r2SCAN gives Au₃Sr (R-3m, #166) a formation energy from the elements of -0.6 eV per atom.
PBEsol predicts that WLuN₃ (P2₁/m, #11) has a formation energy from the elements of -1.1 eV per atom.
MS1 gives Al₃Cr₈B (P422, #89) a formation energy from the elements of 0.4 eV per atom.
PBEsol predicts that ZnTi₃N (P6₃/mmc, #194) has a formation energy from the elements of -0.9 eV per atom.
PBEsol predicts that SnPb₂BaTe₄ (P2/m, #10) has a formation energy from the elements of -0.7 eV per atom.
optB88-vdW predicts that TiW₄Ta₂ (R-3m, #166) (remark: doubtful: it includes the strain energy of another functional's geometry) has a formation energy from the elements of -0.1 eV per atom.
PBEsol gives YScPt4Zn6 (Immm) a formation energy from the elements of -0.7 eV per atom.
r2SCAN+SOC gives Rh₆TaV (P4/mmm, #123) a formation energy from the elements of -0.5 eV per atom.
vdW-DF3-opt2 gives ordered AgI₀.₇₅Cl₀.₂₅ (Pm-3m, #221) a formation energy from the elements of -0.4 eV per atom.
rVV10 predicts that Pb3Cl3IBr2 (R3) has a formation energy from the elements of -1.2 eV per atom.
r2SCAN gives CdMg₂Se₃ (Cmc2₁, #36) a formation energy from the elements of -1.2 eV per atom.
vdW-DF2 predicts that CdPbAs2 (P-4m2) has a formation energy from the elements of 0.0 eV per atom.